Computed values

| Crystal | Space group | Case | Method | Result |
|---|---|---|---|---|
| PtAg | P-6m2 | (11-20) surface, 4.2 Å film | PBEsol+SOC | E_vac − E_F 4.7 eV |
| YSc₂InN₄(1 0 0) surface | I4̄m2 | film thickness 6.9 Å | RPBE | E_vac − E_CBM 2.3 eV |